r2SCAN gives La4In3 (space group R-3) (remark: metallic, and in good metals electrons carry most of the heat) a bulk over shear modulus of 2.37, a longitudinal sound speed of 3.09 km/s, a transverse sound speed of 1.61 km/s, a mean sound speed of 1.80 km/s, a Debye temperature of 170 K and a minimum lattice thermal conductivity of 0.35 W/(m K).
r2SCAN gives tetragonal PtAu8 (space group I4/mmm, #139) (remark: metallic, and in good metals electrons carry most of the heat) a bulk over shear modulus of 6.27, a longitudinal sound speed of 3.26 km/s, a transverse sound speed of 1.18 km/s, a mean sound speed of 1.34 km/s, a Debye temperature of 155 K and a minimum lattice thermal conductivity of 0.47 W/(m K).